Simulation summary

Q: What does r2SCAN give for a complex of H at an interstitial site and H at an interstitial site in rhombohedral perovskite AlLaO3 (charge +2, Ci symmetry, atom: the other of the defect's two H, with 1 O and 2 La as neighbours)?
A: The d(H···O) to the closest acceptor that O–H points towards is 1.83 Å, the O···O distance to the nearest acceptor that the O–H bond points toward is 2.59 Å and the O-H···O angle to the nearest acceptor that the O-H bond points toward is 132 °.